Within transition-state theory on r²SCAN+rVV10 (no better than guessing on published processes), the initial uptake of HfCl4 after the inhibitor acetylacetone (enol) (100 Pa; a full layer wherever it stays) on amorphous Si3N4 surface with 4.3 NH2 and 4.3 NH groups per nm², as against an amorphous SiO2 surface with 4.1 OH groups per nm² (precursor at 10 Pa) (remark: this method missed its lab check on sticking probabilities; first steps on ideal surfaces, not a film's selectivity; one patch of a glass that a learned potential made; the slab has a lower form; this approach missed its lab check on selectivity; uptake on Si3N4 may be too high) is found to have a decadic logarithm of the uptake rate ratio r(Si3N4)/r(SiO2) at 150 °C of 0.0, a decadic logarithm of the uptake rate ratio r(Si3N4)/r(SiO2) at 250 °C of 0.0 and a decadic logarithm of the uptake rate ratio r(Si3N4)/r(SiO2) at 350 °C of 0.0.